r2SCAN and HSE06 run on LuCu2O4 in I41/a, no. 88 finished: highest polar LO phonon frequency = 649 cm^-1
DFT-r2SCAN run on MgZnO2 in I-42d, no. 122 finished: highest polar LO phonon frequency = 661 cm^-1
r2SCAN and HSE06 run on RuSbO4 in I41md finished: highest polar LO phonon frequency = 741 cm^-1
DFT-r2SCAN run on Ba5Si2N6 in P212121, no. 19 finished: highest polar LO phonon frequency = 820 cm^-1
r2SCAN and r2SCAN+rVV10 run on SnGeTe2 in R3m finished: highest polar LO phonon frequency = 186 cm^-1
DFT-r2SCAN run on Ca2CdP2 in Cmc21 finished: highest polar LO phonon frequency = 341 cm^-1
DFT-r2SCAN run on Li5NBr2 in Immm, no. 71 finished: highest polar LO phonon frequency = 687 cm^-1
r2SCAN+U and HSE06 run on wolframite-type ferric vanadate finished: highest polar LO phonon frequency = 885 cm^-1